reactant complex of the gas-phase reaction RuO4 + SiF(OSiH3)3 → RuO3(OSi(OSiH3)3)F, singlet; second reactant: a molecular model of a fluoride; surface modeled: silica
functional: ωB97M-V//ωB97X-D3(BJ)
remark: not checked against measurements
enthalpy relative to the separated reactants at 298 K: -19.2 kJ mol⁻¹

decomposition of the BO adsorbate to B and O adatoms on aluminum-terminated RuAl(100)
functional: harmonic transition-state theory on optB88-vdW//rev-vdW-DF2
remark: the same calculation in rev-vdW-DF2 missed its lab check on barriers
lg(k_fwd/s⁻¹) at 200 °C: -6.6
lg(k_fwd/s⁻¹) at 300 °C: -3.2
lg(k_fwd/s⁻¹) at 400 °C: -0.9
base-10 logarithm of the per-site reverse rate constant in s⁻¹ at 300 °C and unit coverages: 8.2